DFT results

rev-vdW-DF2 gives the reaction CCHCCHO* + O* → CCHCCO* + OH* on the Ru(10-11) surface (remark: this method missed its lab check) a transition-state energy relative to the separately adsorbed reactants of 1.83 eV. optB88-vdW//rev-vdW-DF2 predicts that the reaction MoO2(CH3)I* + H* → MoO2I* + CH4* on Mo(321) (remark: the same calculation in rev-vdW-DF2 missed its lab check; only an estimate, as no saddle converged) has a transition-state energy relative to the separately adsorbed reactants of 1.55 eV.